First-principles data

With RPBE, we obtain for an N dangling bond (backed by two Si) near the interface of Si3N4 on the polar faces of Al0.25Ga0.75N (2.4 Å into the amorphous Si3N4 from interface 2, the N face, (000-1), of Al0.25Ga0.75N against Si3N4, total charge 0, reaction: N-H + H′2 → N-H′ + HH′) (remark: one path at one site in one model; an end point may not be fully relaxed; not checked against measurements) an energy of the initial state relative to the neutral passivated site alone and H2 in the gas of 0.78 eV.
Calculations on NH2 adsorbed on bare Si(111), with adatoms and rest atoms (2×2) (coverage 0.65 per nm², intact) with rev-vdW-DF2//r2SCAN+rVV10 (remark: the same calculation in r2SCAN+rVV10 missed its lab check; the gap nearly closes, so it's sensitive to the cell and method) yield an adsorption energy (negative if bound) of -3.57 eV.
Calculations on W-for-Ru substitution at the Σ9 (221)[11̄0] STGB of CsCl-type RuAl (Ru substitutional site, 2.9 Å off the boundary plane, 1 solute/0.80 nm²) with r²SCAN (remark: not checked against measurements) yield a segregation energy from a substitutional site in bulk RuAl (negative if bound) of -1.06 eV.
Calculations on the reaction MoBr4(g) + 12 SiH2Cl2(g) → MoSi2(s) + 8 SiHCl3(g) + 2 SiBr2(g) + 8 H2(g) with RPBE//rev-vdW-DF2 (remark: this method missed its lab check, putting depositions too far uphill) yield an electronic reaction energy of -0.66 eV, a reaction free energy with each gas at 1 bar (200 °C) of -3.17 eV, a reaction free energy with each gas at 1 bar (300 °C) of -3.61 eV and a reaction free energy with each gas at 1 bar (400 °C) of -4.07 eV.